Simulation summary

## MgCd2Te3 [P3m1], +2.4% uniaxial strain along [11-20], other dimensions held
DFT (PBEsol) results
hole mass (harmonic mean over directions): 0.229 m_e
energy relative to the unstrained cell: 3.335 meV/atom
uniaxial stress, positive in tension: 1.414 GPa